Calculated properties

ordered NbAs0.125P0.875 [Cmm2, orthorhombic] by DFT (PBEsol) → lowest optical phonon frequency at Γ (imaginary shown as negative) 91.80 1/cm
Li2HgSiSe2Te2 [Fmm2, orthorhombic], +1.2% [010]/[100] shear strain by PET-MAD-S 1.6 (machine-learned potential) (remark: without LO-TO splitting) → highest phonon wavenumber at q = 0 (without LO–TO splitting) 399 1/cm
Sr2SiF8 [C2/m, monoclinic], under uniaxial strain of +3% in the [001] direction, other dimensions fixed by hybrid DFT (HSE06) → mean nearest-neighbour (NN) spacing 1.940 Å, d_min(Si–first shell) 1.659 Å, maximum first-shell Si–neighbour separation r_max 1.722 Å
α-SrSiO3, +3.6% biaxial strain parallel to (001) by AM05 → computed VBM–CBM gap 4.64 eV
Nb2Ru [P-3m1, trigonal] by DFT (PBEsol) → bulk elastic modulus 236 GPa
YScCS [R3m, rhombohedral] by DFT (PBEsol) → average volume per atom 16.5 Å³ per atom
K2NaInF6 [Fm-3m] by DFT (r2SCAN) → average volume per atom 15.6 Å³ per atom
SrPd2Sn2 [I4/mmm] by hybrid DFT (HSE06) → electronic density of states near the Fermi level (within about 0.2 eV) 0.445 states/eV per atom
Hf2CS [R-3m, rhombohedral] by DFT (PBEsol) → elastic stiffness constant C13 112.3 GPa, elastic stiffness constant C33 296.1 GPa, elastic stiffness constant C44 118.6 GPa, direction-averaged ω_p 3.611 eV, Drude ħω_p (ab-plane component) 4.249 eV, ab-plane ρ × λ 15.62 10⁻¹⁶ Ω m²
Sn2GeSi5 [P3m1], -1.6% biaxial strain in the (0001) plane by GFN1-xTB (tight binding) → average volume per atom 24.2 Å³ per atom
LiCrSe2 [R3m, rhombohedral] by DFT (PBEsol) → E_form -0.76 eV atom⁻¹
TiTaN2 [P-3m1], on the lattice of HfTaN2 by DFT (r2SCAN) → electronic density of states near the Fermi level (within about 0.2 eV) 0.598 states/eV per atom, mean Fermi speed 3.254 10⁵ m/s
LuPdCuSn [F-43m, cubic] by hybrid DFT (HSE06) (remark: without LO-TO splitting) → highest phonon wavenumber at q = 0 (without LO–TO splitting) 141 1/cm
Mg3Hg2SSe4 [R3m] by DFT (PBEsol) (remark: without LO-TO splitting) → highest phonon wavenumber at q = 0 (without LO–TO splitting) 350 1/cm
TiNbVBi [I4/mmm], +1% biaxial strain in the (100) plane by DFT (LDA) → computed VBM–CBM gap 0.00 eV
YMn2Pb2 [I4/mmm] by DFT (r2SCAN) (remark: not the ground state) → E_form -0.13 eV atom⁻¹